First-principles data

We ran GGA-PBEsol on neutral Cs_i in trigonal CsHgAlF6 (No. 149) (27-site supercell, all Δμ = 0 relative to the elemental phases) and found that its formation energy E_f is -1.77 eV.